Computed values

Q: What does DFT-r2SCAN give for an H atom (of a hydroxyl; nearest O at 0.975 and 2.21 Å; its O has Zn at 2.08 Å (which has 5 O), Zn at 2.11 Å (4 O), In at 2.19 Å (5 O)) at interstitial H (charge +1; as a hydroxyl; nearest metals Zn at 2.5 Å, Zn at 2.5 Å, In at 2.7 Å, Ga at 3.0 Å and Ga at 3.0 Å) in amorphous InGaZnO4 cooled from the melt at 270 K/ps (remark: such values missed their lab check, which had only other elements; a learned potential made the glass)?
A: The quadrupole coupling C_Q of ²H is 0.269 MHz and the field-gradient asymmetry η is 0.04.